Calculated properties

cubic PPdRu [F-43m, no. 216] / r2SCAN meta-GGA / lattice constant a 5.562 Å / density 9.207 g/cm³ / mean distance to the nearest neighbour 2.408 Å